DFT results

non-crystalline InGaZnO₄ formed by cooling at 3 kelvin per picosecond, O atom (bonded to 1 Ga and 2 Zn at 1.88 to 2.02 Å), quenched sample no. 7, free of defects
functional: r2SCAN
remark: such values missed their lab check; a learned potential made the glass
¹⁷O quadrupole coupling constant (C_Q): -4.30 MHz
EFG tensor asymmetry: 0.48